Computed values

At the one-shot HSE06 on r2SCAN+rVV10 orbitals and geometries level, a free-standing (001) film of 6 cation layers cut from antipolar orthorhombic (Pbca) ZrO2 (indexed on a 10.1 × 5.3 × 5.1 Å cell, at -1.5% biaxial strain, bare) (remark: not checked against measurements; the k-mesh can miss a band edge) shows an electron affinity from the bulk CBM, averaged over both surfaces of 2.35 eV. At the one-shot HSE06 on r2SCAN+rVV10 orbitals and geometries level, a vacuum-separated HfO2 (011) slab containing 8 cation planes and constructed from the non-centrosymmetric orthorhombic structure (space group Pca2_1) (polar axis c, with 1 × (OH⁻ added on the positive face and H⁺ added on the negative face) per 37 Å² cell) (remark: not checked against measurements; sensitive to the arrangement of H; the k-mesh can miss a band edge) shows a depth of the bulk conduction band minimum below the vacuum level of the positive polar face of 1.98 eV and an electron affinity of the P− face measured from the bulk E_C of 0.66 eV. According to one-shot HSE06 on r2SCAN+rVV10 orbitals and geometries, a vacuum-separated Hf0.5Zr0.5O2 (111) slab containing 2 cation planes and constructed from the non-centrosymmetric orthorhombic structure (space group Pca2_1) (polar axis c, Hf and Zr in alternate planes, with 4 H2O taken up on each face per 45 Å² cell) (remark: not checked against measurements; some molecules are loosely bound and turn easily; sensitive to the arrangement of H; the k-mesh can miss a band edge) has a depth of the bulk conduction band minimum below the vacuum level of the positive polar face of 0.69 eV and an electron affinity of the P− face measured from the bulk E_C of 1.00 eV.